Computed values

Within AM05, ordered Hf0.8Zr0.2N in R-3m, #166 (under biaxial strain of +1% in the (010) plane) is found to have an atomic volume of 11.6 Å³/atom.
Within DFT-PBEsol, the niobium hydride NbH in I4/mmm, #139 (under biaxial strain of -0.75% in the (001) plane) is found to have an atomic volume of 9.8 Å³/atom.
W5GeSi2 in Ima2, #46 (under biaxial strain of +1.2% in the (100) plane) was studied in PET-MAD-S 1.6 (machine-learned potential), where its atomic volume equals 14.7 Å³/atom.
Within DFT-PBEsol, orthorhombic ZnSiN2 in Pna21 (-0.75% uniaxial strain along [100]) is found to have a static dielectric constant κ of 9.6.
TiW3Co8 in P-4m2 (on the lattice of TiNb3Co8) was studied in DFT-PBEsol, where its mean nearest-neighbor separation equals 2.454 Å and its average distance from the W site to its 16 nearest neighbors equals 2.769 Å.
As measured, BP (F-43m) has an electron mass of 0.67 m_e (zincblende, 300 K). Within DFT-PBE, zinc-blende BP in F-43m, #216 is found to have an average electron effective mass of 0.30 mₑ.
Within WC, Zn2TaNb3Ge4Sb2 in I4mm is found to have a calculated energy gap of 0.00 eV.
Within DFT (LDA), Al4C2Si in R3m, #160 is found to have an a-axis length of 3.206 Å, a length of lattice vector c of 31.93 Å, a ρ_calc of 2.804 g/cm³ and a mean nearest-neighbor separation of 2.097 Å.